Computed values

Formula	Symmetry	Case	Functional	Remark	Result	lab value
MgHfTiAg	P4mm	-	HSE06	doubtful: it includes the strain energy of another functional's geometry	formation enthalpy -0.06 eV per atom	-
Zr5MnSb3	P63/mcm	no spin	PBEsol	-	density of states within about 0.4 eV of the Fermi energy 0.810 states/eV per atom; total energy relative to the ferromagnetically initialized calculation 19.90 meV per Mn atom	-
MgMnSe2	P4/mmm	-	HSE06	not the ground state	volume 20.5 Å³/atom	-
Al6PSb5	Pmmm	at 6 GPa	LAK	-	density of states within about 0.4 eV of the Fermi energy 0.402 states/eV per atom	-
GeSi6C6Sn	R3m	-	SevenNet-0 (machine-learned potential)	-	compression modulus 154 GPa	-
Li2MgI4	Cmmm	-	HSE06	-	calculated band gap 4.41 eV	-
SrGeS2	P4/mmm	-	LDA	-	electron band mass 0.14 m_e	-
LaInS2	R-3m	at 0.5 GPa	HSE06	-	volume 28.7 Å³/atom	-
PbCd4Se5	Imm2	-4.5% uniaxial strain along [001]	HSE06	-	calculated minimum direct energy gap 2.208 eV; E(ε) − E(0) 3.805 meV per atom; σ_uniaxial (tensile > 0) -0.713 GPa	-
Nb3Ru4Ti	I4/mmm	-	WC	-	calculated band gap 0.00 eV	-
LaMnSbO6	P312	at 9 GPa	PBEsol	-	unit-cell edge length a 5.062 Å; lattice parameter c 5.017 Å; ρ_calc 6.138 g/cc; mean nearest-neighbour distance 1.944 Å; d_min(Mn–first shell) 1.879 Å; longest Mn–neighbour distance in the first coordination sphere 1.879 Å	-
In3Ga2AlP6	Pm	-	PBEsol	-	formation enthalpy -0.32 eV per atom	-
rock salt gallium(III) nitride	-	-	HSE06	-	unit-cell edge length a 4.209 Å; ρ_calc 7.458 g/cc; mean nearest-neighbour distance 2.105 Å; d_min(Ga–first shell) 2.105 Å; longest Ga–neighbour distance in the first coordination sphere 2.105 Å	GaN (zincblende, wurtzite): density 6.1 g/cm³ (300 K)
C12H16NiO2S8	P-1	at 4 GPa	r2SCAN+D3(BJ)	without LO-TO splitting	highest phonon wavenumber at q = 0 (without LO–TO splitting) 3157 cm^-1	-
Ta4IrMg3	Pmmm	-	SevenNet-0 (machine-learned potential)	-	volume 17.9 Å³/atom	-
aluminium selenide (Al2Se3)	Pna21	-	GW (G₀W₀@r2SCAN)	-	calculated band gap 2.08 eV	Al2Se3 (wurtzite, P63mc): band gap 3.1 eV (298 K)
SnGe3SSe3	I4mm	-	r²SCAN	-	unit-cell edge length a 5.709 Å; lattice parameter c 11.56 Å; ρ_calc 5.339 g/cc; mean nearest-neighbour distance 2.577 Å	-
Cs2CaMn2Te4	C2/m	+2.4% biaxial strain in the (010) plane, other dimensions held	HSE06	-	calculated band gap 2.81 eV	-
TaTi4S7Se3	P3m1	-	rev-vdW-DF2	-	volume 19.6 Å³/atom	-
Sc2MnTiO6	R3	-	LDA	-	electron band mass 2.18 m_e	-
thiourea (CH4N2S) phase VI	Pnma	at 1.5 GPa	rVV10	-	volume 9.7 Å³/atom	-
Ba2HfTaO6	P4/mmm	-	PBEsol	-	ρ_calc 8.737 g/cc; mean nearest-neighbour distance 2.209 Å; unit-cell edge length a 5.811 Å; lattice parameter c 4.110 Å; mean Ba-site bond distance (CN = 12) 2.906 Å	-
PbNb2O6	Pmma	-	mBEEF	doubtful: it includes the strain energy of another functional's geometry	formation enthalpy -2.57 eV per atom	-
CaSc2TiP4	P2/m	-	HSE06	-	density of states within about 0.2 eV of the Fermi energy 0.099 states/eV per atom	-